formula  symmetry  case  method  remark  result
alpha-Al2O3  No. 167  phosphorus substituting for oxygen (PO)  DD-RSH-CAM  this method missed its lab check on levels  no-phonon line energy for hole trapping by the defect in charge state -1 5.62 eV; reorganization energy for hole capture by the q = -1 defect 1.23 eV; average phonon energy ⟨ħω⟩ for hole trapping at a defect of charge -1 88 meV; lower-bound estimate of the Huang–Rhys parameter S for hole trapping in charge state -1 14.0; classical activation barrier to radiationless hole capture at a centre of charge -1 3.91 eV; emission maximum assuming radiative hole capture by a center of charge -1 4.39 eV
fluorinated β-Ga2O3(010), with 2.9 terminal F and 8.7 bridging F per nm²  -  etch step *GaF3 + HCl(g) → *GaF3-Cl + H (on 1 O) (HCl splitting its H-Cl bond), 1.37 nm² cell  rev-vdW-DF2//r2SCAN+rVV10  not checked against measurements; the surface is metastable, as it has a lower form  E_ads of the reactant (negative if bound) -0.62 eV; energy of the same dissociation (from the separated reactants to its lowest product found, which may be bonded otherwise than in the equation) -0.90 eV
a-SiO2 slab with 4.1 surface OH per nm²  -  reaction Ru(cymene)(chd) → Ru(cymene)* + chd (with further changes of bonds; Ru(cymene)(chd) = (1,3-cyclohexadiene)(p-cymene)ruthenium), 1.45 nm² cell, gas at 10 Pa  transition-state theory on r2SCAN+rVV10  this method missed its lab check on sticking probabilities; a lower path may exist; one patch of a glass that a learned potential made; other bonds change too; the products lie above the transition state; the saddle may be that of another motion; the slab has a lower form; with estimated vibrations  Arrhenius parameter E_a for the rate constant from the adsorbed state at 250 °C 1.69 eV; log₁₀ of the Arrhenius prefactor for the surface reaction starting from the adsorbed state, in s⁻¹, at 250 °C 12.0; base-10 logarithm of the unimolecular rate constant from the adsorbed state in s⁻¹ at 250 °C -4.3; log10 of the reaction probability at 250 °C -13.0
chlorine at the coincidence-lattice interface of iridium (111) with the titanium-terminated (111) face of TiN  -  one solute atom per 1.02 nm², matched at 16:13 surface cells, rotated by 13.9°, TiN strained by 0.8% and 0.8%  DFT (r2SCAN)  not checked against measurements; an idealized interface, with no sites tried inside the TiN; the conductor would break within itself first  free-surface segregation energy in iridium, solute on the Ir fracture surface, referenced to a bulk substitutional site (negative if bound) -6.28 eV
ZrBe2  P6/mmm  -  RPBE  not checked against measurements; the lattice has imaginary phonons at 295 K in one or more functionals  product of bulk resistivity and electron mean free path for current along a, with constant mean free path 12.8 ×10⁻¹⁶ Ω m²; (ρ₀λ)_c, constant mean free path 6.89 ×10⁻¹⁶ Ω m²; product of bulk resistivity and electron mean free path, averaged over current directions, with constant mean free path 9.95 ×10⁻¹⁶ Ω m²
NiAl  Pm-3m  Ga on Al's site, rich limits set by the pure elements or spontaneous vacancies, ignoring other compounds  optB86b-vdW on r2SCAN geometries  not checked against measurements  solution energy of Ga under Ni-rich conditions, relative to bulk Ga -0.73 eV; solution energy of Ga under Al-rich conditions, relative to bulk Ga 0.34 eV
zinc-blende AlAs  -  palladium at an interstitial site (Pd_i)  DD-RSH-CAM  -  d_min(Pd–Al), q = +1 2.55 Å; d_min(Pd–As), q = 0 2.51 Å
reaction CCHC* → CHC* + C* on Ru(0001) precovered with 3.9 CO per nm²  -  1.02 nm² cell  RPBE//rev-vdW-DF2  -  E_a from the adsorbed reactant 0.94 eV; reverse E_a relative to isolated adsorbed products 1.01 eV; transition-state energy relative to that on the clean surface, both referenced to the gas phase 0.32 eV
gaseous CH2OMe  -  name: methoxymethyl radical  ωB97X-D3(BJ)  -  vibrational zero-point energy 1.803 eV; lowest vibrational frequency in the harmonic approximation 166 1/cm; highest harmonic frequency 3283 1/cm
uncovered, distorted (100) face of TaN in its cubic phase  -  surface N atom (bonded to 5 Ta, and to Mo of the adsorbate; 0.5 Å below the adsorbate-free surface's top heavy atom) beside reacted MoF6 (split into F5Mo (on N and Ta) and F (on Ta)), coverage 0.65 per nm²  PBEsol ΔSCF on r2SCAN+rVV10 geometries  its lab check passed, but had no case like this; the thin slab distorts; the surface is metastable, as it has a lower form; the slab is probably too thin, so it may be 0.4 eV off; other products may be lower  binding energy of the N 1s photoemission line (zero at the Fermi level, calibrated using one measured line) 398.21 eV; N 1s CLS relative to the substrate component -0.43 eV
gas-phase reaction TeH(OH) → Te + H2O  -  -  transition-state theory on ωB97M(2)//PBE0-D3(BJ)  not checked against measurements; the products need a change of spin  decadic logarithm of k∞ in s⁻¹ at a temperature of 200 °C -5.9; decadic logarithm of k∞ in s⁻¹ at a temperature of 300 °C -2.6; decadic logarithm of k∞ in s⁻¹ at a temperature of 400 °C -0.3
protolysis reaction TaCl5(g) + (CH3)2NNH2(g) → Ta(CH3N(CH3)NH)Cl4(g) + HCl(g)  -  -  transition-state theory with Eckart tunneling on ωB97M-V//ωB97X-D3(BJ)  this method missed its lab check on rates  log₁₀[k_∞(100 °C)/(cm³ molec⁻¹ s⁻¹)] -14.9; log₁₀[k_∞(200 °C)/(cm³ molec⁻¹ s⁻¹)] -15.0; log₁₀[k_∞(300 °C)/(cm³ molec⁻¹ s⁻¹)] -15.0; log₁₀[k_∞(400 °C)/(cm³ molec⁻¹ s⁻¹)] -14.9
dangling bond on an N atom bonded to two Si, near Si3N4/polar-Al0.25Ga0.75N interfaces  -  3.3 Å into the amorphous Si3N4 from interface 1, the metal face, (0001), of Al0.25Ga0.75N against Si3N4  HISS  one site in one model; shallow levels aren't counted; the defect moves or rebonds away from this site  stable charge state q at E_F = E_V (Al0.25Ga0.75N) 1 e; stable charge q at the Al0.25Ga0.75N conduction-band edge Fermi level position -1 e
wurtzite AlN with La on 33.3% of the cation sites  -  stress-free, one quasi-random Al32La16N48 cell  r2SCAN+rVV10  -  crystallographic density 4.874 g/cm³; effective IR-active phonon frequency for E ⊥ c 404 1/cm; effective polar phonon frequency for E ∥ c 383 1/cm
uncovered (111) face of iridium  -  C atom (bonded to O and 2 C, and to Ir of the surface; C-O 1.39 Å, C-C 1.49 to 1.53 Å, C-surface Ir 2.15 Å) of intact adsorbed hexafluoroacetylacetone (enol), coverage 0.98 per nm²  r2SCAN ΔSCF on r2SCAN+rVV10 geometries  its lab check passed, but had no case like this  binding energy of the C 1s photoemission line (zero at the Fermi level, calibrated using one measured line) 285.35 eV
gas-phase reaction Al(CH3)3 + cyclo[NHSiH2NHSiH2] → Al(NHSiH2NHSiH2CH3)(CH3)2  -  second reactant: a molecular model of a silazane ring of two Si; surface modeled: silicon nitride  ωB97M-V//ωB97X-D3(BJ)  not checked against measurements; the new group bends back onto the metal, which a surface may not allow; a structure keeps a stray imaginary mode  molar reaction enthalpy Δ_rH at T = 298 K -164.2 kJ mol⁻¹; reaction Gibbs energy Δ_rG at 100 °C and 1 bar -100.3 kJ mol⁻¹; reaction Gibbs energy Δ_rG at 200 °C and 1 bar -83.5 kJ mol⁻¹; reaction Gibbs energy Δ_rG at 300 °C and 1 bar -66.8 kJ mol⁻¹; reaction Gibbs energy Δ_rG at 400 °C and 1 bar -50.4 kJ mol⁻¹
gas-phase dissociation NiCp⁺ → Ni⁺ + Cp  -  -  ωB97M-V//ωB97X-D3(BJ)  not checked against measurements; unsure, as CCSD(T) disagrees  energy of dissociation at 0 K 3.51 eV
clean TiN(100)  -  reaction Ru(PhEt)(Et-chd) → Ru(PhEt)* + Et-chd* (Ru(PhEt)(Et-chd) = (1-ethyl-1,4-cyclohexadiene)(ethylbenzene)ruthenium) at a full inhibitor layer of aniline (bound by aniline → C6H6N* + ½ H2; 4.5 per nm²), 1.78 nm² cell, gas at 10 Pa  transition-state theory on r2SCAN+rVV10  not checked against measurements; a structure isn't fully relaxed; a surface atom is drawn up, over an unknown barrier; from a constrained structure, not a true saddle; its electronic state is in doubt; the final products' energy is unknown; with estimated vibrations  common logarithm of the net per-site reaction rate in s⁻¹ at 150 °C, competition from other reactions ignored -66.1; common logarithm of the net per-site reaction rate in s⁻¹ at 250 °C, competition from other reactions ignored -53.7; common logarithm of the net per-site reaction rate in s⁻¹ at 350 °C, competition from other reactions ignored -45.3
low-density amorphous InGaZnO4 (5.53 g/cm³)  -  In atom (bonded to 5 O; 3.92 Å from the defect) at an O vacancy holding one H (charge -1; as H on metal; the missing O was bonded to 1 Ga and 2 Zn; nearest metals Ga at 1.8 Å, Zn at 2.1 Å, Zn at 2.6 Å, In at 2.9 Å and Ga at 3.1 Å)  LAK on r2SCAN geometries  such values missed their lab check, which had only other elements; a learned potential made the glass; the structure isn't a minimum in HSE06; it may ionize in a larger cell; metals trap two of the electrons, and in HSE06 such forms are almost never as stable as charge +1; includes a lasting rearrangement of the glass  ¹¹⁵In nuclear quadrupole coupling constant (C_Q) 157 MHz
diamond cubic Si  -  substitutional aluminum atom adjacent to a substitutional gallium atom (AlSi–GaSi), charge -1, spin 1/2, about C3v symmetry, nucleus: Al with 3 Si at 2.41 Å and 1 Ga at 2.60 Å, part of the defect, 2.6 Å from the atom with the most spin  hybrid DFT (HSE06)  the isotropic part lacks core polarization  ²⁷Al Fermi contact coupling A_iso 53.0 MHz; ²⁷Al dipolar hyperfine coupling b (A_∥ = a_iso + 2b) 30.8 MHz
amorphous multicomponent oxide with In, Ga and Zn cations in a mole ratio of 5:1:6  -  Zn atom (neighbours O at 1.95, 1.96 and 1.97 Å; H at 1.75 and 1.85 Å; nearest metal Zn at 3.01 Å; 1.75 Å from the defect) at an O vacancy holding two H (charge +1; as two H on metals; the missing O was bonded to 4 Zn; nearest metals Zn at 1.8 Å, Zn at 1.9 Å, Zn at 1.9 Å, Zn at 2.1 Å and Ga at 3.5 Å)  DFT (r2SCAN)  a learned potential made the glass; the structure isn't a minimum in HSE06; the isotropic part lacks core polarization; this form is never the stable one in HSE06  a_iso(⁶⁷Zn) -47.8 MHz; smallest-magnitude principal component of the zinc-67 hyperfine interaction -32.3 MHz; ⁶⁷Zn hyperfine tensor eigenvalue of second-largest magnitude -53.9 MHz; largest-magnitude principal value of the ⁶⁷Zn hyperfine tensor -57.3 MHz
Nb  Im-3m  Ru on Nb's site at the coherent twin boundary on (112), after sliding sideways from the ideal structure  DFT (r2SCAN)  not checked against measurements  E_seg at the site nearest the fault plane, negative for binding 0.208 eV; ΔE_seg (most favorable site near the fault, negative = segregation favored) 0.095 eV
thermal atomic layer deposition of molybdenum on molybdenum (111) by alternating exposures to first Mo((CH3)3CN)2(N(CH3)2)2 and then H2  -  doses: 10 Pa for 2 s then 100 Pa for 10 s, with 5 s purges  a mean-field microkinetic model on optB88-vdW//rev-vdW-DF2 (worse than guessing on published processes)  this model missed its lab check; the model has no sink for the precursor's carbon, so any that stays limits growth; no growth of Mo, with solid MoC favoured; that may be false, as this functional puts deposition too far uphill  net growth per cycle of molybdenum at a deposition temperature of 300 °C 0.00 atoms/nm²; net growth per cycle of molybdenum at a deposition temperature of 400 °C 0.00 atoms/nm²
CH3NH_ads → CH2NH_ads + H_ads on aluminum-terminated Al3Ta(110)  -  -  r2SCAN+rVV10//rev-vdW-DF2  not checked against measurements  reaction energy E_rxn, non-interacting separate adsorbates 1.30 eV